| Compound | Case | Functional | Remark | Computed gap of the cell at Γ (before the molecule comes) [eV] | Computed gap of the cell at Γ (with the molecule beside it, before it reacts) [eV] | Computed gap of the cell at Γ (in the product) [eV] |
|---|---|---|---|---|---|---|
| amorphous Si36N22C28H54 (SiCN:H, [H] = 39 at.%) | reaction Si-N + CH3OH → Si-OCH3 + H-N of one molecule with one Si-N bond, at one 1.75 Å bond picked for a low transition state, with the attacked Si bonded to 1 H and 3 N, and the leaving N to 3 Si at angles of 113° and 122° to the bond | PBE0-D3(BJ) on r²SCAN+rVV10 geometries | the glass is a bond-switching model | 5.49 | 5.57 | 5.57 |